First-principles data

monoclinic RbRuS2 (C2/c, #15), at 3 GPa; DFT-r2SCAN; longest Rb–X distance (X = first-shell neighbor): 3.389 Å; volume strain εV: -9.751 %